[PET-MAD-S 1.6 (machine-learned potential)] Li₂PbBr₄ (C2/m): shear modulus (Hill average) = 6.96 GPa, Young's modulus (Hill average) = 18.25 GPa, Poisson's ratio (Hill average) = 0.311, longitudinal speed of sound in a polycrystal = 2.455 km/s, transverse speed of sound in a polycrystal = 1.287 km/s, elastic Debye temperature = 137.2 K
[PBEsol] Ag₂InGaSeTe₃ (P1): shear modulus (Hill average) = 16.08 GPa, Young's modulus (Hill average) = 43.46 GPa, highest zone-centre vibration of the computed cell = 216.8 cm⁻¹, energy of mixing from Ag2In2SeTe3 and Ag2Ga2SeTe3 in the C2 structure = 1.340 meV/atom, Poisson's ratio (Hill average) = 0.351, longitudinal speed of sound in a polycrystal = 3.425 km/s
[PET-MAD-S 1.6 (machine-learned potential)] Cs₂SiCl₄Br₂ (I4/mmm): shear modulus (Hill average) = 7.67 GPa, Young's modulus (Hill average) = 18.76 GPa, elastic constant C11 = 24.65 GPa, elastic constant C12 = 6.56 GPa, elastic constant C13 = 6.55 GPa, elastic constant C33 = 15.50 GPa
[PET-MAD-S 1.6 (machine-learned potential)] Au₂GeSe₃ (Imm2): shear modulus (Hill average) = 8.65 GPa, Young's modulus (Hill average) = 24.29 GPa, Poisson's ratio (Hill average) = 0.405, longitudinal speed of sound in a polycrystal = 2.636 km/s, transverse speed of sound in a polycrystal = 1.054 km/s, elastic Debye temperature = 121.5 K
[PET-OMat-S (machine-learned potential)] RbSrSb (P4/nmm): shear modulus (Hill average) = 6.92 GPa, Young's modulus (Hill average) = 18.05 GPa, elastic constant C11 = 28.86 GPa, elastic constant C12 = 4.02 GPa, elastic constant C13 = 11.41 GPa, elastic constant C33 = 26.92 GPa
[EAM (force field)] MoWPt₁₀ (C2/m): shear modulus (Hill average) = 47.00 GPa, Young's modulus (Hill average) = 132.2 GPa, highest zone-centre vibration of the computed cell = 173.5 cm⁻¹, energy of mixing from WPt5 and MoPt5 in the Cmmm structure = -0.524 meV/atom, Poisson's ratio (Hill average) = 0.407, longitudinal speed of sound in a polycrystal = 3.863 km/s
[PET-OMat-S (machine-learned potential)] GaAl₄As₃Sb₂ (R3m): shear modulus (Hill average) = 33.59 GPa, Young's modulus (Hill average) = 84.29 GPa, elastic constant C11 = 106.8 GPa, elastic constant C12 = 33.96 GPa, elastic constant C13 = 29.17 GPa, elastic constant C33 = 117.2 GPa
[MACE-MPA-0 (machine-learned potential)] Pd₃PtNi₄Ge₂Si₂ (I4mm): shear modulus (Hill average) = 40.16 GPa, Young's modulus (Hill average) = 111.3 GPa, highest zone-centre vibration of the computed cell = 410.7 cm⁻¹, energy of mixing from Pt2Ni2GeSi and Pd2Ni2GeSi in the P4mm structure = -3.522 meV/atom, Poisson's ratio (Hill average) = 0.386, longitudinal speed of sound in a polycrystal = 4.687 km/s